DFT results

crystal	space group	method	CBM effective mass [m₀]
MgCrF6	R-3	r2SCAN+U	8.50
monoclinic K2SiSeS2	C2/m	r2SCAN+rVV10	0.85
triclinic C32H26N2O2S4	P-1	r2SCAN+rVV10	7.00
Ba2Sr2P2O	I4/mmm	r2SCAN+rVV10	0.29
LiGaCr4O8	F-43m	r2SCAN+U	1.20
tetragonal CeBiO2Cl2	P4mm	r2SCAN+U	0.34
monoclinic Hg(NO3)(OH)	P21/c	r2SCAN+rVV10	0.66
tetragonal Li6FeO4	P42/nmc	r2SCAN+U	0.64